Calculated properties

4H-SiC, B_C–As_Si pair, 4H polytype, charge +1, spin 1/2, on the quasi-cubic site of C and the quasi-cubic site of Si, about C1 symmetry, nucleus: Si with 3 C at 1.88 to 1.89 Å and 1 B at 1.93 Å, 1.93 Å from the atom with the most spin
functional: DD-PBE0 on HSE06 geometries
remark: probably depends on the cell's size; the isotropic part lacks core polarization
isotropic ²⁹Si hyperfine coupling a: 16.2 MHz
axial ²⁹Si hyperfine coupling b (A∥ = a + 2b): 0.32 MHz

c-Si, Mnᵢ–Au_Si pair, charge 0, spin 2, about Cs symmetry, nucleus: Si with 4 Si at 2.35 to 2.42 Å and 1 Mn at 2.77 Å, 2.77 Å from the atom with the most spin
functional: r2SCAN on HSE06 geometries
remark: sensitive to the k-mesh; the isotropic part lacks core polarization
isotropic ²⁹Si hyperfine coupling a: -4.00 MHz
axial ²⁹Si hyperfine coupling b (A∥ = a + 2b): -1.19 MHz